DFT results

Q: What does DFT (LDA) give for ScInN2 in Pmn21 (+2.4% uniaxial strain along [001])?
A: The hole effective mass (harmonic mean over directions) is 1.008 m0, the total energy per atom referenced to zero strain is 2.060 meV/atom and the applied uniaxial stress (σ > 0 for tension) is 1.996 GPa.